According to r2SCAN-D4/SMD//B3LYP-D4 with no outer waters and a literature proton hydration energy, the single-electron reduction of the [IrCl3(H2O)3]⁺ cation to its neutral form in water (remark: the same calculation in ωB97M-V/SMD missed its lab check; the method's mean absolute error on like measurements is 0.26 V) has a standard electrode potential relative to the standard hydrogen electrode (SHE) of 1.44 V.

According to LC-ωPBE-D3(BJ)/SMD//B3LYP-D4 with no outer waters and a literature proton hydration energy, the aqueous half-reaction [Fe(NH3)5(H2O)]³⁺ + e⁻ ⇌ [Fe(NH3)5(H2O)]²⁺ (remark: the same calculation in ωB97M-V/SMD missed its lab check; the method's mean absolute error on like measurements is 0.44 V) has a standard electrode potential relative to the standard hydrogen electrode (SHE) of 1.02 V.

According to r2SCAN-D4/SMD//B3LYP-D4 with 12 explicit outer waters, the aqueous half-reaction [Ru(NH3)2(H2O)4]³⁺ + e⁻ ⇌ [Ru(NH3)2(H2O)4]²⁺ (remark: the method's mean absolute error on like measurements is 0.30 V) has a standard electrode potential relative to the standard hydrogen electrode (SHE) of -0.18 V.

At the LC-ωPBE-D3(BJ)/SMD//B3LYP-D4 with no outer waters level, the aqueous half-reaction [Sn(C2O4)(OH)2(H2O)2] + 2 H⁺ + 2 e⁻ ⇌ [Sn(C2O4)(H2O)2] + 2 H2O (ligand, in any protonation state: oxalate) (remark: the same calculation in ωB97M-V/SMD missed its lab check; the method's mean absolute error on like measurements is 0.44 V) shows a standard electrode potential relative to the standard hydrogen electrode (SHE) of 0.32 V.

According to r2SCAN-D4/SMD//B3LYP-D4 with 12 explicit outer waters, the aqueous half-reaction [FeF2(H2O)4]⁺ + e⁻ ⇌ [FeF2(H2O)4] (remark: the method's mean absolute error on like measurements is 0.30 V) has a standard electrode potential relative to the standard hydrogen electrode (SHE) of 0.11 V.

At the ωB97M-V/SMD//B3LYP-D4 with 12 explicit outer waters level, the aqueous half-reaction [MoO3Cl]⁻ + H2O + e⁻ ⇌ [MoO2Cl(OH)2]²⁻ (remark: the method's mean absolute error on like measurements is 0.19 V) shows a standard electrode potential relative to the standard hydrogen electrode (SHE) of -0.30 V.

According to r2SCAN-D4/SMD//B3LYP-D4 with 12 explicit outer waters, the aqueous half-reaction [RuO4] + H2O + H⁺ + e⁻ ⇌ [RuO3(OH)(H2O)] (remark: the method's mean absolute error on like measurements is 0.30 V; spin-contaminated) has a standard electrode potential relative to the standard hydrogen electrode (SHE) of 0.87 V.

According to LC-ωPBE-D3(BJ)/SMD//B3LYP-D4 with no outer waters and a literature proton hydration energy, the aqueous half-reaction [MoOF(OH)2(H2O)2] + e⁻ ⇌ [MoF(OH)4(H2O)]⁻ (remark: the same calculation in ωB97M-V/SMD missed its lab check; the method's mean absolute error on like measurements is 0.44 V) has a standard electrode potential relative to the standard hydrogen electrode (SHE) of -0.71 V.

At the ωB97M-V/SMD//B3LYP-D4 with no outer waters and a literature proton hydration energy level, the aqueous half-reaction [Ru(C2H4NO2)(H2O)4]²⁺ + e⁻ ⇌ [Ru(C2H4NO2)(H2O)4]⁺ (ligand, in any protonation state: glycinate) (remark: this method missed its lab check; the method's mean absolute error on like measurements is 0.49 V) shows a standard electrode potential relative to the standard hydrogen electrode (SHE) of 0.56 V.

At the PBE0-D3(BJ)/SMD//B3LYP-D4 with no outer waters and a literature proton hydration energy level, the aqueous half-reaction [VO2Cl2]⁻ + H2O + e⁻ ⇌ [VOCl2(OH)2]²⁻ (remark: the same calculation in ωB97M-V/SMD missed its lab check; the method's mean absolute error on like measurements is 0.38 V) shows a standard electrode potential relative to the standard hydrogen electrode (SHE) of 0.00 V.

According to PBE0-D3(BJ)/SMD//B3LYP-D4 with no outer waters, the aqueous half-reaction [MoOF4(HF)] + H⁺ + e⁻ ⇌ [MoF5(H2O)] (remark: the same calculation in ωB97M-V/SMD missed its lab check; the method's mean absolute error on like measurements is 0.38 V) has a standard electrode potential relative to the standard hydrogen electrode (SHE) of 0.38 V.

At the ωB97M-V/SMD//B3LYP-D4 with no outer waters and a literature proton hydration energy level, the aqueous half-reaction [Cu(OH)3(H2O)] + e⁻ ⇌ [Cu(OH)3(H2O)]⁻ (remark: this method missed its lab check; the method's mean absolute error on like measurements is 0.49 V) shows a standard electrode potential relative to the standard hydrogen electrode (SHE) of 1.53 V.